Calculations on gaseous WF3(OH) (name: trifluoro(hydroxo)tungsten) with ωB97M-V//ωB97X-D3(BJ) yield a positive-ion energy change on relaxing from the neutral's geometry of -0.86 eV and a ΔE_relax (anion, neutral geometry → anion geometry) of -0.70 eV. Calculations on interstitial Ti (Tiᵢ) in beta-silicon nitride [No. 176] (overall spin moment 3 μB when the defect charge is +1, 2 μB when it is 0) with HSE06 (remark: one charge is never the lowest (negative U); such values missed their lab check) yield a reorganization energy in charge state +1, from the optimized geometry of charge state 0 of 0.64 eV, a Huang–Rhys factor on the q = +1 potential energy surface, starting from the q = 0 structure of 9.3, an effective mode energy in charge state +1, one-dimensional +1/0 configuration coordinate of 56 meV, a reorganization energy in charge state 0, from the optimized geometry of charge state +1 of 0.52 eV, a Huang–Rhys factor on the q = 0 potential energy surface, starting from the q = +1 structure of 7.9 and an effective mode energy in charge state 0, one-dimensional +1/0 configuration coordinate of 49 meV. With r²SCAN-D4//ωB97X-D3(BJ), we obtain for cleavage of the WFCl₃–Cl bond in gas-phase WFCl₄ (remark: not checked against measurements) a bond dissociation energy (BDE) at 0 K of 3.27 eV. Calculations on Cu substituting for Hf (Cu_{Hf}) in monoclinic HfZrO₄ (HZO) [No. 7] (overall spin moment 3 μB when the defect charge is 0, 2 μB when it is -1) with HSE06 (remark: the same atoms are lower as another defect; the spin is unsure) yield a (-1/0) CTL above the VBM of 1.04 eV and a (-1/0) CTL below the CBM of 4.57 eV. Calculations on the aqueous conversion of [PbCl2(H2O)] (trigonal pyramidal, singlet) to [PbCl2] (bent, singlet) (water gained or lost referenced to the liquid) with ωB97M-V/SMD//B3LYP-D4 with no outer waters (remark: not checked against measurements) yield a standard free energy change ΔG° at 25 °C of 9.4 kJ/mol. Calculations on Pt substituting for Al (Pt_{Al}) in corundum (aluminum oxide) (charge -3, atom: Pt with 3 O at 1.96 to 2.37 Å and 1 Al at 2.42 Å, part of the defect) with PBEsol ΔSCF on r²SCAN geometries (remark: such values missed their lab check, which had only other elements) yield a Pt 4f BE shift referenced to the platinum-on-aluminum defect with charge +1 of -7.41 eV. Calculations on CoSi2 [Fm-3m] (fluorite-type structure, in biaxial tension in (100), equal strains in the plane, free along its normal) with PBEsol (remark: past the first instability in r2SCAN) yield an average in-plane true stress at 26% biaxial strain of 32.6 GPa, an average in-plane true stress at 28% biaxial strain of 32.2 GPa and an average in-plane true stress at 30% biaxial strain of 31.8 GPa. Calculations on an O atom (bonded to 3 Ga; 2.85 Å from the defect) at an O vacancy (charge +2; the missing O was bonded to 2 In and 2 Ga; nearest metals In at 2.1 Å, Ga at 2.4 Å, Ga at 2.5 Å, In at 2.5 Å and Ga at 3.6 Å) in amorphous In-Ga oxide (In:Ga = 1:2) with r2SCAN (remark: such values missed their lab check; a learned potential made the glass) yield an oxygen-17 quadrupolar coupling C_Q of 6.04 MHz and an EFG tensor asymmetry of 0.47. With rev-vdW-DF2, we obtain for surface decomposition of CNH* to CN* + H* on the Si termination of Mo₅Si₃(110) (remark: this method missed its lab check) an energy barrier for the surface reaction from the adsorbed initial state of 0.76 eV. Calculations on Heusler ScNi₂In (r2SCAN-relaxed structure) with r²SCAN + Boltzmann transport with a constant mean free path (remark: this method missed its lab check) yield an ordinary low-field Hall coefficient RH at 295 K (negative for electrons) of 1.02 ×10⁻¹⁰ m³/C. Calculations on the reaction SiClCH3* → SiCH3* + Cl* on Co(0001) with rev-vdW-DF2 (remark: not checked against measurements) yield a reaction energy at infinite separation of the adsorbed species of -0.55 eV. With a collision-limit estimate on ωB97M(2)//PBE0-D3(BJ), we obtain for the gas-phase reaction Fe(acac)2 → Fe(acac) + acac (acac: acetylacetonato) (remark: not checked against measurements; a ground state's spin is unsure) a log10 of an upper bound on the high-pressure rate constant in s⁻¹ at 200 °C of -31.8, a log10 of an upper bound on the high-pressure rate constant in s⁻¹ at 300 °C of -22.6 and a log10 of an upper bound on the high-pressure rate constant in s⁻¹ at 400 °C of -16.2.